DFT results

With PBEsol+SOC, we obtain for Fe2 Ni1 W1 (space group P4/mmm) a net magnetization of 0.41 Bohr magnetons per atom.
Calculations on Br2 Cu1 Fe1 I2 (space group P1) (+1% biaxial strain in the (001) plane) with r2SCAN+rVV10 yield a net magnetization of 0.00 Bohr magnetons per atom.
With MACE-MPA-0 (machine-learned potential), we obtain for Ga1 Mn3 Se8 V1 (space group R3m) (+1% biaxial strain in the (0001) plane) an average volume per atom of 21.8 Å3/atom.
With DD-RSH-CAM, we obtain for Ga1 O3 Y1 (space group P4mm) (on the lattice of BiGaO3) a theoretical smallest valence-to-conduction band gap at the same k-point of 6.222 eV.
With HSE06, we obtain for Ag2 Si1 Te3 (space group Cm) (+4.5% shear strain between [100] and [010]) an electronic density of states near the Fermi level (within about 0.4 eV) of 0.250 states/eV per atom.
Calculations on TiNiCo6 (space group P4/mmm) (P4/mmm order with 67% unlike pairs) with WC yield a net magnetization of 1.04 Bohr magnetons per atom.
Calculations on SO2 (space group Aea2) (at 2 GPa) with GLLB-SC yield a mh* (harmonic average over directions) of 1.882 m0.
With HSE06, we obtain for Ni3 Pt1 Y4 (space group P4/mmm) (on the lattice of Y4Rh3Pt) a theoretical VBM–CBM gap of 0.00 eV.